Compound; Symmetry; System; Method; Remark; Result
hafnium diboride; P6/mmm, No. 191; point defect N(i), under 1 bar each of NH3 and H2, if no compound forms; r²SCAN+rVV10 on rescaled r²SCAN geometries; not checked against measurements; "log10 of the solubility in N atoms per host atom (100 °C) -56.6; log10 of the solubility in N atoms per host atom (400 °C) -30.7; log10 of the solubility in N atoms per host atom (800 °C) -18.5"
Re; P63/mmc; N trapped at a vacancy, vacancies in equilibrium, under 1 bar each of NH3 and H2, if no compound forms; r2SCAN; not checked against measurements; "log10 of the solubility in N atoms per host atom (100 °C) -39.8; log10 of the solubility in N atoms per host atom (400 °C) -21.2; log10 of the solubility in N atoms per host atom (800 °C) -12.4"
elemental tantalum; Im-3m, No. 229; N at a vacancy trap site, vacancies in equilibrium, under 1 bar each of NH3 and H2, if no compound forms; r²SCAN+rVV10 on rescaled r²SCAN geometries; "not checked against measurements; beyond the dilute limit, so only a formal value"; "log10 of the solubility in N atoms per host atom (400 °C) -0.8; log10 of the solubility in N atoms per host atom (800 °C) 0.7"